Computed values

- In$_5$AlAs$_4$Sb$_2$ [Pm]: PET-OMAD-S (machine-learned potential) polycrystalline shear modulus in the Voigt-Reuss-Hill approximation 23.65 GPa, modulus of elasticity (Hill average) 61.37 GPa, highest zone-center phonon frequency of the computed cell 335.8 cm⁻¹, Poisson's ratio ν$_H$ in the Hill approximation 0.297, Vickers hardness H$_V$ from an empirical formula 3.572 GPa, isotropic aggregate V$_P$ 3.899 km/s